Calculated properties

When Ruddlesden-Popper SrLa2Al2O7 (space group I4/mmm) (element: O) is calculated with r2SCAN, initial state alone, the mean initial-state O 1s core-level binding energy is 526.23 eV and the initial-state ΔEB of O 1s (max − min over sites) is 0.51 eV.